When tetragonal Ba<sub>2</sub>AuZn<sub>3</sub>Al<sub>4</sub> (P-4m2, #115) is calculated with r2SCAN, the wavelength at the reflectance minimum is 450 nm and the R<sub>min</sub> at the reflectivity dip is 52 %.
When rhombohedral Sc<sub>4</sub>MgRhIr<sub>2</sub> (R-3m, #166) is calculated with r2SCAN, the wavelength at the reflectance minimum is 440 nm and the R<sub>min</sub> at the reflectivity dip is 33 %.
When trigonal NiAuSn<sub>2</sub> (P-3m1, #164) is calculated with r2SCAN, the wavelength at the reflectance minimum is 520 nm and the R<sub>min</sub> at the reflectivity dip is 57 %.
When hexagonal Hf<sub>3</sub>Ti<sub>3</sub>GaSb<sub>2</sub> (P-62m, #189) is calculated with r2SCAN, the wavelength at the reflectance minimum is 470 nm and the R<sub>min</sub> at the reflectivity dip is 40 %.
When La5S6 (C2/m) is calculated with r2SCAN+rVV10, the wavelength at the reflectance minimum is 630 nm and the R<sub>min</sub> at the reflectivity dip is 7 %.
We ran r2SCAN on orthorhombic Ca<sub>3</sub>Cu<sub>2</sub>Al<sub>9</sub> (Immm, #71) and found that its wavelength at the reflectance minimum is 750 nm and its R<sub>min</sub> at the reflectivity dip is 57 %.
When Zr2MoRh (Fm-3m) is calculated with r2SCAN, the wavelength at the reflectance minimum is 520 nm and the R<sub>min</sub> at the reflectivity dip is 49 %.
We ran r2SCAN on tetragonal Pd<sub>2</sub>AuAl<sub>3</sub> (P4/mmm, #123) and found that its wavelength at the reflectance minimum is 690 nm and its R<sub>min</sub> at the reflectivity dip is 49 %.
We ran r2SCAN on cubic SrLaPt<sub>4</sub> (F-43m, #216) and found that its wavelength at the reflectance minimum is 480 nm and its R<sub>min</sub> at the reflectivity dip is 42 %.
When rhombohedral Hf<sub>2</sub>V<sub>3</sub>Ni (R-3m, #166) is calculated with r2SCAN, the wavelength at the reflectance minimum is 430 nm and the R<sub>min</sub> at the reflectivity dip is 50 %.
We ran r2SCAN on orthorhombic Nb<sub>3</sub>In (Cmcm, #63) and found that its wavelength at the reflectance minimum is 490 nm and its R<sub>min</sub> at the reflectivity dip is 51 %.
When orthorhombic ZrCo<sub>6</sub>Ge<sub>6</sub> (Immm, #71) is calculated with r2SCAN, the wavelength at the reflectance minimum is 650 nm and the R<sub>min</sub> at the reflectivity dip is 43 %.
When cubic ScMgAuAl (F-43m, #216) is calculated with r2SCAN, the wavelength at the reflectance minimum is 500 nm and the R<sub>min</sub> at the reflectivity dip is 35 %.
We ran r2SCAN on full-Heusler ScNi<sub>2</sub>In and found that its wavelength at the reflectance minimum is 470 nm and its R<sub>min</sub> at the reflectivity dip is 38 %.
When Ti3Zn4Ga2 (C2/m) is calculated with r2SCAN, the wavelength at the reflectance minimum is 500 nm and the R<sub>min</sub> at the reflectivity dip is 39 %.
When ScMo2Al (F-43m) is calculated with r2SCAN, the wavelength at the reflectance minimum is 520 nm and the R<sub>min</sub> at the reflectivity dip is 45 %.
We ran r2SCAN on tetragonal La<sub>3</sub>Nb<sub>2</sub>P<sub>2</sub>N<sub>4</sub> (I4/mmm, #139) and found that its wavelength at the reflectance minimum is 500 nm and its R<sub>min</sub> at the reflectivity dip is 38 %.
When 1T-silicon ditelluride is calculated with r2SCAN+rVV10, the wavelength at the reflectance minimum is 520 nm and the R<sub>min</sub> at the reflectivity dip is 30 %.
When tetragonal SmCoSi (P4/nmm, #129) is calculated with r2SCAN, the wavelength at the reflectance minimum is 450 nm and the R<sub>min</sub> at the reflectivity dip is 38 %.
When YScMg2 (Fm-3m) is calculated with r2SCAN, the wavelength at the reflectance minimum is 540 nm and the R<sub>min</sub> at the reflectivity dip is 48 %.
When cubic Sc<sub>2</sub>RhIr (Fm-3m, #225) is calculated with r2SCAN, the wavelength at the reflectance minimum is 420 nm and the R<sub>min</sub> at the reflectivity dip is 29 %.
We ran r2SCAN on MnFePt6 (P4/mmm) and found that its wavelength at the reflectance minimum is 440 nm and its R<sub>min</sub> at the reflectivity dip is 59 %.
When hexagonal VRhGa (P6<sub>3</sub>/mmc, #194) is calculated with r2SCAN, the wavelength at the reflectance minimum is 740 nm and the R<sub>min</sub> at the reflectivity dip is 59 %.
We ran r2SCAN on LaZn3Ga (I4mm) and found that its wavelength at the reflectance minimum is 690 nm and its R<sub>min</sub> at the reflectivity dip is 51 %.